DFT results

formula; case; theory; remark; C_Q(¹⁷O) [MHz]; asymmetry parameter of the nuclear quadrupole interaction
low-density amorphous InGaZnO4 (5.24 g/cm³); O atom (bonded to 2 In and 1 Ga at 1.82 to 2.23 Å), non-defective cell, melt-quench realization 3; r2SCAN; "such values missed their lab check; a learned potential made the glass; the sign means little, as η is near 1"; 4.59; 0.93